[DFT (HSE06)] Fe2 O6 Sc1 V1 [R3, No. 146], start: HSE06: bandgap of the HSE06 calculation used as input to G0W0 = 1.99 eV
[r²SCAN] Li2V5O7 [P-1]: calculated band gap E_g = 0.20 eV